DFT results

[B1WC] CuAu-ordered GaCuTe2: photon energy at which the absorption coefficient reaches 10 μm⁻¹ = 1.706 eV, R(589 nm) = 34.21 %, optical constant n at 589 nm = 3.495, extinction coefficient k at 589 nm = 1.021, optical constant n at 193 nm = 1.681, extinction coefficient k at 193 nm = 1.943 [expt.: GaCuTe2 (I-42d): refractive index 2.83 (at 2480 nm)]
[HSE06 hybrid DFT] SbAlO3 (Cm), on the lattice of SbGaO3: photon energy at which the absorption coefficient reaches 10 μm⁻¹ = 4.834 eV, R(589 nm) = 11.00 %, optical constant n at 589 nm = 1.992, extinction coefficient k at 589 nm = 0.000, optical constant n at 193 nm = 2.303, extinction coefficient k at 193 nm = 0.447
[HSE06 hybrid DFT] PtHfSr2O6 (Fm-3m), at 10 gigapascals: photon energy at which the absorption coefficient reaches 10 μm⁻¹ = 5.415 eV, R(589 nm) = 12.52 %, optical constant n at 589 nm = 2.095, extinction coefficient k at 589 nm = 0.000
[r2SCAN+D3(BJ)] ZrHfI4Cl2 (C2), +2% equibiaxial strain in (001) (remark: doubtful): photon energy at which the absorption coefficient reaches 10 μm⁻¹ = 0.554 eV
[r2SCAN meta-GGA] AgNaC2N2 (R-3m): photon energy at which the absorption coefficient reaches 10 μm⁻¹ = 2.971 eV, R(589 nm) = 10.55 %, optical constant n at 589 nm = 1.962, extinction coefficient k at 589 nm = 0.000, optical constant n at 193 nm = 1.717, extinction coefficient k at 193 nm = 0.408
[DFT (PBEsol)] VIn2AsO8 (I-4): photon energy at which the absorption coefficient reaches 10 μm⁻¹ = 2.954 eV, R(589 nm) = 19.91 %, optical constant n at 589 nm = 2.612, extinction coefficient k at 589 nm = 0.000, optical constant n at 193 nm = 2.244, extinction coefficient k at 193 nm = 1.510
[SCAN] Ca2SrTe3 (P-3m1): photon energy at which the absorption coefficient reaches 10 μm⁻¹ = 3.059 eV, R(589 nm) = 20.86 %, optical constant n at 589 nm = 2.681, extinction coefficient k at 589 nm = 0.000, optical constant n at 193 nm = 1.864, extinction coefficient k at 193 nm = 1.873
[HSE06 hybrid DFT] CuSrSeF (P4/nmm), +0.75% equibiaxial strain in (001): photon energy at which the absorption coefficient reaches 10 μm⁻¹ = 3.498 eV, R(589 nm) = 17.28 %, optical constant n at 589 nm = 2.423, extinction coefficient k at 589 nm = 0.000, optical constant n at 193 nm = 2.066, extinction coefficient k at 193 nm = 1.204
[HSEsol] Ruddlesden-Popper ZrBa2O4, +1% axial strain in the [001] direction: photon energy at which the absorption coefficient reaches 10 μm⁻¹ = 5.549 eV, R(589 nm) = 11.26 %, optical constant n at 589 nm = 2.010, extinction coefficient k at 589 nm = 0.000, optical constant n at 193 nm = 2.749, extinction coefficient k at 193 nm = 0.744
[mTASK] HfSiC2 (R3m), +2.25% uniaxial strain along [0001]: photon energy at which the absorption coefficient reaches 10 μm⁻¹ = 2.471 eV, R(589 nm) = 28.48 %, optical constant n at 589 nm = 3.280, extinction coefficient k at 589 nm = 0.167, optical constant n at 193 nm = 2.307, extinction coefficient k at 193 nm = 1.757
[B3LYP] CrNa3H6 (C2/m), -1.5% equibiaxial strain in (001): photon energy at which the absorption coefficient reaches 10 μm⁻¹ = 6.005 eV, R(589 nm) = 7.188 %, optical constant n at 589 nm = 1.733, extinction coefficient k at 589 nm = 0.000, optical constant n at 193 nm = 2.460, extinction coefficient k at 193 nm = 0.794
[mTASK] Pb4SSe2Te (F222): photon energy at which the absorption coefficient reaches 10 μm⁻¹ = 2.253 eV, R(589 nm) = 40.32 %, optical constant n at 589 nm = 4.463, optical constant n at 193 nm = 0.739, extinction coefficient k at 193 nm = 1.845
[HSE06 hybrid DFT] CaGeF6 (P-31c): photon energy at which the absorption coefficient reaches 10 μm⁻¹ = 9.519 eV, R(589 nm) = 2.574 %, optical constant n at 589 nm = 1.382, extinction coefficient k at 589 nm = 0.000, optical constant n at 193 nm = 1.444, extinction coefficient k at 193 nm = 0.000
[HSE06 hybrid DFT] PdLu2BaO5 (P4/mbm): photon energy at which the absorption coefficient reaches 10 μm⁻¹ = 4.865 eV, R(589 nm) = 13.29 %, optical constant n at 589 nm = 2.147, extinction coefficient k at 589 nm = 0.000, optical constant n at 193 nm = 2.528, extinction coefficient k at 193 nm = 0.875
[r2SCAN meta-GGA] PbCsI3 (Cmcm), +1.6% equibiaxial strain in (001): photon energy at which the absorption coefficient reaches 10 μm⁻¹ = 3.038 eV, R(589 nm) = 16.64 %, optical constant n at 589 nm = 2.378, extinction coefficient k at 589 nm = 0.000, optical constant n at 193 nm = 1.802, extinction coefficient k at 193 nm = 0.607 [expt.: unstrained PbCsI3 (phase not stated): refractive index 2.46 (at 435 nm)]
[DFT (PBEsol)] Ba5As2OSe (P4/mmm): photon energy at which the absorption coefficient reaches 10 μm⁻¹ = 1.454 eV, R(589 nm) = 29.90 %, optical constant n at 589 nm = 2.886, extinction coefficient k at 589 nm = 1.169, optical constant n at 193 nm = 1.518, extinction coefficient k at 193 nm = 1.884
[r2SCAN meta-GGA] TiO2 (P63/mmc): photon energy at which the absorption coefficient reaches 10 μm⁻¹ = 4.017 eV, R(589 nm) = 8.458 %, optical constant n at 589 nm = 1.820, extinction coefficient k at 589 nm = 0.000, optical constant n at 193 nm = 1.481, extinction coefficient k at 193 nm = 0.580 [expt.: TiO2 (anatase, I41/amd): refractive index 2.554 (at 589 nm)]
[DFT (PBEsol)] ZnCu2SiS4 (Pmn21): photon energy at which the absorption coefficient reaches 10 μm⁻¹ = 2.830 eV, R(589 nm) = 27.37 %, optical constant n at 589 nm = 3.190, extinction coefficient k at 589 nm = 0.109, optical constant n at 193 nm = 2.467, extinction coefficient k at 193 nm = 1.853
[DFT (PBEsol)] SnZrBaO5 (C2/c): photon energy at which the absorption coefficient reaches 10 μm⁻¹ = 3.663 eV, R(589 nm) = 14.03 %, optical constant n at 589 nm = 2.198, extinction coefficient k at 589 nm = 0.000, optical constant n at 193 nm = 1.870, extinction coefficient k at 193 nm = 0.837
[DFT (PBEsol)] NbHf2AlO8 (I-4m2), -2.4% equibiaxial strain in (001): photon energy at which the absorption coefficient reaches 10 μm⁻¹ = 4.052 eV, R(589 nm) = 14.40 %, optical constant n at 589 nm = 2.223, extinction coefficient k at 589 nm = 0.000, optical constant n at 193 nm = 2.513, extinction coefficient k at 193 nm = 1.016
[HLE17] Al5P2As3 (I-4m2), at 2 GPa: photon energy at which the absorption coefficient reaches 10 μm⁻¹ = 3.692 eV, R(589 nm) = 23.30 %, optical constant n at 589 nm = 2.866, extinction coefficient k at 589 nm = 0.000, optical constant n at 193 nm = 1.917, extinction coefficient k at 193 nm = 2.827
[r2SCANh] HgLi2SiSe4 (Pmn21): photon energy at which the absorption coefficient reaches 10 μm⁻¹ = 3.084 eV, R(589 nm) = 19.62 %, optical constant n at 589 nm = 2.590, extinction coefficient k at 589 nm = 0.000, optical constant n at 193 nm = 2.317, extinction coefficient k at 193 nm = 1.433
[HSE06 hybrid DFT] ZrLa2MgO6 (R-3), +1% equibiaxial strain in (0001): photon energy at which the absorption coefficient reaches 10 μm⁻¹ = 6.567 eV, R(589 nm) = 11.43 %, optical constant n at 589 nm = 2.021, extinction coefficient k at 589 nm = 0.000, optical constant n at 193 nm = 2.766, extinction coefficient k at 193 nm = 0.069
[DFT (PBEsol)] NiRbO6I (P312): photon energy at which the absorption coefficient reaches 10 μm⁻¹ = 1.531 eV, optical constant n at 589 nm = 2.521, extinction coefficient k at 193 nm = 0.145